Crystal & System & Theory & Remark & Result \\
\hline
α-PbO$_2$-structured TiO$_2$ with 1 Si replacing Ti for every 8 formula units & unstressed C2 phase & r2SCAN+rVV10 & not checked against measurements; the α-PbO2-type cell's phonons weren't tested & mean titanium–ligand distance 1.939 Å; effective number of nearest neighbors around Ti 5.6; mean silicon–ligand distance 1.803 Å; effective number of nearest neighbors around Si 5.9 \\
rutile TiO$_2$ with 2 Ti replaced by Al and 1 by Mo in a supercell of 8 formula units & most stable arrangement identified, unstressed, Imm2 (No. 44) & r2SCAN+rVV10 & not checked against measurements & mean titanium–ligand distance 1.926 Å; shortest bond distance involving titanium 1.819 Å; effective number of nearest neighbors around Ti 5.3; maximum Ti displacement from the ideal position 0.25 Å; mean aluminum–ligand distance 1.907 Å; shortest bond distance involving aluminum 1.863 Å \\
rutile TiO$_2$ with 2 La_Ti and 1 V_O per 8-f.u. cell & (110) epilayer commensurately strained on SnO$_2$, most stable atomic arrangement identified, sp. gr. P1 & r2SCAN+rVV10 & not checked against measurements; the rutile cell is probably only metastable; the rutile cell is partly reconstructed; for one orientation of the dopants & mean titanium–ligand distance 1.871 Å; shortest bond distance involving titanium 1.721 Å; effective number of nearest neighbors around Ti 4.6; maximum Ti displacement from the ideal position 0.85 Å; mean lanthanum–ligand distance 2.434 Å; shortest bond distance involving lanthanum 2.299 Å \\
TiO$_2$ (structure type: anatase) & I41/amd phase under (001) epitaxial strain to match LaNiO$_3$ & r2SCAN+rVV10 & not checked against measurements & mean titanium–ligand distance 1.951 Å; shortest bond distance involving titanium 1.941 Å; effective number of nearest neighbors around Ti 6; maximum Ti displacement from the ideal position 0.00 Å; maximum O displacement from the ideal position 0.01 Å \\